* h-BN in P63/mmc, B on N's site next to a vacancy of N, at the measured lattice, charge 0, spin 1/2, about Cs symmetry, nucleus: B with 2 N at 1.44 to 1.47 Å and 1 B at 1.63 Å, 1.63 Å from the atom with the most spin: DD-PBE0 on HSE06 geometries isotropic ¹¹B hyperfine coupling a -12.5 MHz, axial ¹¹B hyperfine coupling b (A∥ = a + 2b) 3.14 MHz, quadrupole coupling eQVzz/h of ¹¹B 4.41 MHz, net spin on the atom (in its Voronoi cell) 0.059 electrons